Computed values

Formula & Symmetry & System & Theory & Volume [Å³/atom] \\
\hline
monoclinic B2ClBr5 & Pm & under 2 GPa & r2SCAN+D3(BJ) & 25.4 \\